Computed values

intermetallic Sc5Co4Cu(110) (No. 123), 4.3 Å thick film / optB88-vdW / electronic density of states near the Fermi level (within about 0.2 eV) 0.985 states/eV per atom
Ca2Ni2OF11 (P1), close pair / r2SCAN / a 7.442 Å / cell parameter along the b axis 7.456 Å / unit cell dimension c 7.464 Å / shortest O–O distance 2.491 Å